We ran HSE06 on CGeSi$_{5}$Sn [Pmm2] (under +6.75% shear between [001] and [010]) and found that its frequency of the lowest Γ-point optical mode (negative values denote imaginary frequencies) is 72.88 cm⁻¹.
When BaO2 (I4/mmm) is measured, the formation enthalpy is -642 kJ/mol (298 K). We ran LDA on BaO2 [Fm-3m] (remark: doubtful: a missing or small moment may come from starting with too little spin, or none) and found that its formation enthalpy is -1.3 eV per atom.
When K3Na2AgTe3 [Amm2] is calculated with LDA (remark: doubtful: it includes the strain energy of another functional's geometry), the formation enthalpy is -0.8 eV per atom.
When MgAl2Te4 [R-3m] is calculated with PET-OMat-S+D3(BJ) (machine-learned potential) (remark: without LO-TO splitting), the top zone-centre optical mode is 394 cm⁻¹.
We ran optB88-vdW on PbS$_{4}$Zn$_{3}$ [P$\bar{4}$3m] (remark: doubtful: the pseudopotential, basis or grid may have caused an error) and found that its frequency of the lowest Γ-point optical mode (negative values denote imaginary frequencies) is -178.4 cm⁻¹.
When Mg2HgP2 [P3m1] is calculated with PET-OMAD-S (machine-learned potential), the frequency of the lowest Γ-point optical mode (negative values denote imaginary frequencies) is 89.47 cm⁻¹.
We ran r2SCAN+D3(BJ) on aluminium monotelluride [R3m] (at 2 GPa) and found that its lattice parameter a is 4.022 angstrom, its cell parameter along the c axis is 25.00 angstrom, its density ρ is 4.396 g/cm³, its mean nearest-neighbour (NN) spacing is 2.588 angstrom, its minimum first-shell distance around Al is 2.529 angstrom and its distance from aluminum to the furthest atom in its first coordination sphere is 2.647 angstrom.
We ran PBEsol on CHfN$_{3}$Nb$_{3}$ [Pm$\bar{3}$m] and found that its formation enthalpy is -1.3 eV per atom.